Q: What does DFT (r2SCAN) give for Nb₆CrRh (I4/mmm, No. 139)?
A: The resistivity–mean free path product along the worst axis is 17.0 ×10⁻¹⁶ Ω m².

Q: What does DFT (r2SCAN) give for Ta₆WFe₅ (Cmmm, No. 65)?
A: The mean atoms-in-molecules (AIM) charge on Ta is 0.81 e, the mean atoms-in-molecules (AIM) charge on W is -1.04 e and the mean atoms-in-molecules (AIM) charge on Fe is -0.77 e.